At the r2SCAN+rVV10 level, a wurtzite GaN(0001) film sandwiched between C-terminated TiC(111) electrodes under short-circuit conditions (8 cation planes thick, rock-salt TiC strained to fit the film, single domain, at the interface that the polarization points toward) (remark: not checked against measurements; an interface reacted; the film reconstructed here) shows a distance from the film's outermost cations to the electrode's first plane of 1.16 Å, a buckling of the electrode's first plane of 0.00 Å, a Bader charge of the nearer half of the electrode of 10.06 e/nm², a mean Bader charge of the film's outermost N of -1.55 e and a greatest height of the film's N beyond its outermost cations of 2.44 Å.
At the r2SCAN + dilute-defect thermodynamics with r2SCAN vibrations level, Hf on Al's site paired with interstitial Al in AlHf (space group No. 63) (lowest-energy configuration found) (remark: not checked against measurements) shows a log10 of the equilibrium concentration per lattice site at 400 °C (stoichiometric crystal) of -28.5, a log10 of the equilibrium concentration per lattice site at 400 °C (0.2 at.% excess Al) of -31.9 and a log10 of the equilibrium concentration per lattice site at 400 °C (0.2 at.% excess Hf) of -25.0.
According to r2SCAN on r2SCAN+rVV10 geometries, an I atom (bonded to 3 Mo of the surface; one of 2 alike) of reacted SiH2I2 (split into Si (on Mo), 2 × H (on Mo) and 2 × I (on Mo)) on adsorbate-free Mo (110) facet (adsorbed at a surface density of 0.89 × 10¹⁴ per cm²) (remark: other products may be lower) has a Bader charge of I (ground state) of -0.44 e, a Bader charge of I (with the core hole, counting its charge) of -0.07 e and an adsorbate's gain of Bader electrons with the core hole (which overstates the charge transfer) of 0.68.
At the HSE06-D3(BJ)//r2SCAN+rVV10 level, the reaction O-H* + HfCl4 → O-HfCl3* + HCl at a full inhibitor layer of butanethiol (bound by BuSH + OH* → C4H9S* + H2O; 2.7 per nm²) on amorphous TiO₂ film surface with an areal OH density of 4.1/nm² (1.46 nm² surface unit cell) (remark: not checked against measurements; an unconfirmed saddle; one patch of a glass that a learned potential made) shows a transition-state energy (relative to the separated reactants) of -1.22 eV, an activation barrier (from the adsorbed state) of 1.04 eV and a shift of the transition-state energy by the inhibitor (inhibited less uninhibited surface, each at its best site) of 0.45 eV.
According to HSE06, Na on Ga's site in wurtzite GaN (space group P63mc) (charge +1, spin 3/2, about C3v symmetry, nucleus: Ga with 4 N at 1.94 to 1.95 Å, 3.45 Å from the atom with the most spin, mean of 3 alike) (remark: the isotropic part lacks core polarization) has an isotropic ⁶⁹Ga hyperfine coupling a of -3.51 MHz and an axial ⁶⁹Ga hyperfine coupling b (A∥ = a + 2b) of 0.21 MHz.
According to HSE06 on r2SCAN geometries, an O vacancy (charge +1; the missing O was bonded to 1 In, 1 Ga and 2 Zn; nearest metals In at 1.9 Å, Zn at 2.3 Å, Zn at 2.4 Å, Ga at 2.7 Å and Zn at 3.6 Å) in amorphous InGaZnO4 of low density (5.24 g/cm³) (remark: not checked against measurements; a learned potential made the glass; this form is never the stable one in HSE06) has a standard deviation of the whole ESR pattern from In, Ga and H hyperfine splittings of 609.4 mT, a standard deviation of the whole ESR pattern from In, Ga and H hyperfine splittings (without the nucleus that adds most) of 17.8 mT and a participation ratio of the spin (as a share of a cell of about 170 atoms) of 0.025.
At the CCSD(T)//PBE0-D3(BJ) level, the gas-phase reaction SnH3(OMe) → SnH4 + HCHO (remark: not checked against measurements) shows an activation enthalpy at 298 K (one step) of 232.2 kJ/mol.
According to RPBE//r2SCAN+rVV10, the reaction SiHCl3(g) → SiHCl2* + Cl* (dissociative adsorption) at two bonded surface atoms (bare Si and bare Si) on Si(110) surface with all other surface sites capped by H (surface cell area 1.25 nm²) (remark: not checked against measurements) has an adsorption energy before reaction (negative if bound) of 0.22 eV and a reaction energy (from the separated reactants to the product) of -1.28 eV.
According to optB88-vdW//rev-vdW-DF2, atomic H adsorbed on Ru(0001) precovered with 1.9 PhEt per nm² (1.59 nm² cell, PhEt: ethylbenzene) (remark: the same calculation in rev-vdW-DF2 missed its lab check on clean surfaces) has a formation energy (against H2(g)) of -0.53 eV.
According to rev-vdW-DF2, H₂O₂ adsorbate on the clean (111) surface of iridium (coverage 0.98 per nm², reacted: split into OH2 (on Ir) and O (on Ir), 1 O-O and 1 O-H bonds opened and 1 O-H bond formed) (remark: the same calculation in r2SCAN+rVV10 missed its lab check; other products may be lower) has a reactive adsorption energy from the gas (negative if exothermic) of -3.28 eV.
At the LAK on r2SCAN geometries level, an O atom (bonded to 1 In, 1 Ga and 1 Zn; 3.04 Å from the defect) at an O vacancy holding one H (charge +1; as H on metal; the missing O was bonded to 2 In, 1 Ga and 1 Zn; nearest metals Zn at 1.9 Å, In at 2.2 Å, Ga at 2.4 Å, In at 2.6 Å and Zn at 3.1 Å) in amorphous In-Ga-Zn-O (In:Ga:Zn = 2:1:2) (remark: such values missed their lab check; a learned potential made the glass; the sign means little, as η is near 1) shows a quadrupole coupling C_Q of ¹⁷O of 3.92 MHz.
At the HSE06 on r2SCAN geometries level, an In atom (bonded to 6 O; 2.81 Å from the defect) at interstitial H (charge +1; as a hydroxyl; nearest metals Zn at 2.1 Å, Zn at 2.4 Å, In at 2.6 Å, In at 2.7 Å and Zn at 2.7 Å) in non-crystalline In-Zn oxide of metal composition In:Zn = 1:3 (remark: such values missed their lab check, which had only other elements; a learned potential made the glass; includes a lasting rearrangement of the glass) shows a quadrupole coupling C_Q of ¹¹⁵In of -219 MHz.
According to LDA, rutile-phase TiO₂ containing 1 Ca and 2 Ta in place of Ti atoms per 16 formula units (lowest-energy arrangement identified, zero stress, space group P1, ideal rutile cell setting with a ≤ b) (remark: the same calculation in PBEsol on the r2SCAN+rVV10 structure missed its lab check; the rutile cell can't hold a distortion that may lower it) has an optical permittivity along a of 6.91, an optical permittivity along b of 6.88 and an optical permittivity along c of 7.99.
According to r2SCAN, an H atom (neighbours In at 2.03 Å (which has 5 O); nearest O at 2.65 and 2.72 Å; H at 0.930 Å) at an O vacancy holding two H (charge +1; as H2; the missing O was bonded to 2 In, 1 Ga and 1 Zn; nearest metals Zn at 2.3 Å, In at 2.3 Å, In at 2.5 Å, Ga at 2.5 Å and In at 3.3 Å) in amorphous In-Ga-Zn-O (In:Ga:Zn = 1:2:1) (remark: not checked against measurements; a learned potential made the glass; this form is never the stable one in HSE06) has an isotropic ¹H hyperfine coupling of 238 MHz, a principal ¹H hyperfine value (smallest in size) of 224 MHz, a principal ¹H hyperfine value (middle in size) of 228 MHz and a principal ¹H hyperfine value (largest in size) of 260 MHz.
According to r2SCAN with half a core hole, an O atom (neighbours Ga at 1.86 Å (which has 4 O), Ga at 1.97 Å (5 O), In at 2.11 Å (6 O); 2.4 Å from the defect) at an O vacancy (charge 0; the missing O was bonded to 2 Ga and 1 Zn; nearest metals Zn at 1.5 Å, Ga at 1.6 Å, Ga at 2.3 Å, Ga at 2.5 Å and Ga at 3.4 Å) in amorphous In-Ga-Zn-O (In:Ga:Zn = 2:1:1) (remark: such values missed their lab check; a learned potential made the glass) has a shift of the onset of the O K-edge absorption (relative to the same atom without the defect) of -0.58 eV and a shift of the centroid of the O K-edge absorption (relative to the same atom without the defect) of -0.37 eV.
According to optB88-vdW//rev-vdW-DF2, the reaction CH₂CHCO* + O* → CHCHCO* + OH* on the Co(0001) surface (remark: not checked against measurements) has a reaction energy (each species adsorbed separately) of 0.21 eV.
At the r2SCAN+rVV10 level, the reaction CH3* + H* → CH4(g) (recombinative desorption) at two bonded surface atoms (Ga-CH3 and N-H) on otherwise uncovered (10-10) surface of In₀.₂₅Ga₀.₇₅N (surface cell area 1.39 nm²) (remark: one random arrangement of the alloy) shows a zero-point correction to the activation barrier of -0.14 eV and a zero-point correction to the reaction energy (to the separated products) of -0.07 eV.
At the r2SCAN+rVV10//rev-vdW-DF2 level, the reaction Pt(MeCp)* + H* → Pt* + MeCpH* on Pt(111) (MeCpH: 1-methylcyclopentadiene) (remark: the same calculation in rev-vdW-DF2 missed its lab check) shows an activation barrier from the separately adsorbed reactants of 1.10 eV.
At the LAK on r2SCAN geometries level, an O atom (bonded to 3 Ga; 3.08 Å from the defect) at an O vacancy (charge 0; the missing O was bonded to 3 Ga; nearest metals Ga at 1.3 Å, Ga at 1.7 Å, Ga at 2.4 Å, Ga at 3.3 Å and Ga at 3.7 Å) in Ga₂O₃ in the amorphous state (remark: such values missed their lab check; a learned potential made the glass) shows a quadrupole coupling C_Q of ¹⁷O of 5.99 MHz.
According to PBEsol, Hf₀.₅Zr₀.₅O₂ (polar orthorhombic, No. 29) doped with Gd and Ta on 6.25% and 6.25% of the cation sites respectively (no applied stress, one SQS realization with cell contents Hf₁₄Zr₁₄Gd₂Ta₂O₆₄) (remark: not checked against measurements) has a mean optical permittivity of 5.35.
At the HSE06 level, boron incorporated on the sulfur sublattice in 2H-MoS₂ (remark: may be too deep) shows a transition level above valence band (0/-1) of 0.10 eV and a transition level below conduction band (0/-1) of 1.34 eV.
According to rev-vdW-DF2, SiH₃N(CH₃)₂ bound to the Si-terminated (210) face of HfSi (unit cell with b < c < a) (remark: this method missed its lab check on binding energies) has a harmonic free energy of adsorption at 10 Pa (200 °C) of -0.35 eV, a harmonic free energy of adsorption at 10 Pa (300 °C) of -0.05 eV and a harmonic free energy of adsorption at 10 Pa (400 °C) of 0.24 eV.
According to PBE0-D3(BJ)//ωB97X-D3(BJ), the reaction BiI₃(g) + e⁻ → BiI₂⁺(g) + I(g) + 2e⁻ (remark: not checked against measurements) has a thermochemical threshold energy at 0 K of 9.68 eV.
According to r2SCAN, N-doped monoclinic HfO₂ (P21/c) with N on 6.25% of anion sites and charge-compensating vacancies on 3.12% of O sites (fully relaxed Hf₃₂O₅₈N₄ supercell) (remark: not checked against measurements) has a shortest edge of the pseudocubic cell of 5.133 Å, a middle edge of the pseudocubic cell of 5.177 Å and a longest edge of the pseudocubic cell of 5.305 Å.
According to LAK on r2SCAN geometries, an O atom (bonded to 4 Zn; 2.91 Å from the defect) at interstitial H (charge -1; as H on metal; nearest metals Zn at 1.6 Å, In at 2.0 Å, Zn at 3.0 Å, Ga at 3.1 Å and Zn at 3.2 Å) in amorphous In-Ga-Zn-O (In:Ga:Zn = 5:1:6) (remark: such values missed their lab check; a learned potential made the glass; usually not the lowest form at this charge) has a quadrupole coupling C_Q of ¹⁷O of -1.94 MHz.
According to PBE0-D3(BJ), the gas-phase reaction SiMe3Cl → SiMe2Cl + Me has a bond dissociation enthalpy at 298 K of 375.2 kJ/mol and a reaction entropy at 298 K and 1 bar of 173 J/(mol K).
According to scalar-relativistic r2SCAN, an isolated neutral Xe–W atom pair (most stable electronic state found, E = 0 for the dissociated atoms) (remark: not checked against measurements; lacks spin-orbit coupling, which matters here) has an interaction energy (2 Å apart) of 6.616 eV, an interaction energy (2.2 Å apart) of 3.268 eV, an interaction energy (2.4 Å apart) of 1.454 eV, an interaction energy (2.6 Å apart) of 0.621 eV, an interaction energy (2.8 Å apart) of 0.242 eV and an interaction energy (3 Å apart) of 0.072 eV.
According to r2SCAN+rVV10 on r2SCAN geometries, molybdenum interstitial in amorphous TiO₂ (charge: +3, configurational average over supercells) (remark: not checked against measurements; a learned potential made the glass; a lower path may be missing; charge or spin leaves the guest in some cells; an electronic state is unsure) has a barrier to migrate 10 Å from its lowest site of 3.28 eV.
According to transition-state theory on rev-vdW-DF2//r2SCAN+rVV10, Mo(CO)6 adsorbed on a full inhibitor layer of trichloro(propyl)silane (bound by Si(nPr)Cl3 + H* → SiC3H7Cl2* + HCl; 2.7 per nm²) on amorphous Al₂O₃ film surface with an areal OH density of 7.2/nm² (1.11 nm² surface unit cell, gas-phase pressure of 10 Pa) (remark: not checked against measurements; one patch of a glass that a learned potential made; the slab has a lower form; with estimated vibrations) has a log10 of the equilibrium fractional coverage by the intact molecule, ignoring reactions (250 °C) of -7.5.
According to r2SCAN-D4//ωB97X-D3(BJ), the gas-phase reaction HN(CH3)2 + SiCl(OSiH3)3 → HCl + Si(OSiH3)3(N(CH3)2) (second reactant: a molecular model of a chloride; surface modeled: silica) (remark: not checked against measurements) has a reaction enthalpy at 298 K of 28.5 kJ/mol.
At the r2SCAN level, an O atom (bonded to 1 In and 2 Ga; 3.02 Å from the defect) at an O vacancy (charge 0; the missing O was bonded to 1 Ga and 2 Zn; nearest metals Zn at 1.6 Å, Ga at 1.6 Å, Zn at 2.2 Å, Zn at 2.6 Å and Ga at 3.3 Å) in amorphous In-Ga-Zn oxide (In:Ga:Zn = 1:3:6) (remark: not checked against measurements; a learned potential made the glass; with the core hole its sign may differ) shows an initial-state O 1s binding-energy shift (relative to its element's mean in the defect-free film) of 0.26 eV and an initial-state O 1s binding-energy shift (relative to the same atom without the defect) of -0.29 eV.
At the ωB97M-V/SMD//B3LYP-D4 level, the second activated complex formed as HF acts with H₃O⁺ to break the Si–N bond of Si(CH₂SiH₃)(OH)₂-NHSiH₃ (a cluster mimicking SiCN) in aqueous solution (3 further explicit waters, etchant at 1 mol/L, its parts already together, associative path; at this point: Si-N breaks) shows a Si-N Wiberg bond order (bond to the leaving group) of 0.10, an intrinsic atomic orbital charge on the central Si of 1.88 e and an intrinsic atomic orbital charge on the leaving N of -1.00 e.